Simulation summary

We ran r2SCAN meta-GGA on ZrTi2SnS8 (space group C2/m) and found that its volume per atom is 21.9 Å³ per atom.

We ran DFT-LDA on the Pd-Sn compound Pd₃Sn (space group Fm3̄m) and found that its heat of formation is -0.47 eV atom⁻¹.

We ran r2SCAN meta-GGA on Ag4CuIn (space group F-43m) and found that its volume per atom is 18.8 Å³ per atom.

When HgPb₂O₂Cl₂ (space group C2/m) is calculated with DFT-LDA, the median optical transition energy E_med is 5.823 eV.

We ran DFT (PBEsol) on Mo₂Ta₄Zr₂Si₃Ge (space group C2) and found that its heat of formation is -0.52 eV atom⁻¹.

We ran LAK on cobalt platinum palladium silicide (CoPtPdSi₃) (space group P4mm) (remark: doubtful: it includes the strain energy of another functional's geometry) and found that its heat of formation is 0.00 eV atom⁻¹.

We ran HSE06+D3 on C7H4F2Se (space group P21/m) (at 0.5 GPa) and found that its a is 4.074 angstrom, its unit-cell parameter b is 12.62 angstrom, its unit cell dimension c is 7.194 angstrom, its density is 1.847 g/cc, its average nearest-neighbour interatomic distance is 1.234 angstrom and its shortest bond length from Se to its first coordination sphere is 1.815 angstrom.

When MoZr₃Se₂Te₆ (space group P2/m) is calculated with r2SCAN+rVV10, the density is 6.320 g/cc, the average nearest-neighbour interatomic distance is 2.761 angstrom, the a is 9.409 angstrom, the unit-cell parameter b is 3.801 angstrom, the unit cell dimension c is 9.503 angstrom and the cell angle beta (conventional cell) is 91.43 degrees.

When the Cr-Fe-Rh compound CrFe₂Rh (space group I4̄m2) is calculated with RPA@PBEsol (remark: doubtful: it includes the strain energy of another functional's geometry), the heat of formation is 0.01 eV atom⁻¹.

We ran PET-MAD-S 1.6 (machine-learned potential) on PtPd3Ge4 (space group Pm) and found that its heat of formation is -0.44 eV atom⁻¹.

We ran MACE-MPA-0 (machine-learned potential) on the Hf-Ru-Li compound Hf₄Ru₅Li (space group P4/mmm) (remark: without LO-TO splitting) and found that its highest Γ-point phonon frequency is 451 cm^-1.

When PbSiTeO₆ (space group P6̄c2) is calculated with r2SCAN meta-GGA, the volume per atom is 13.1 Å³ per atom.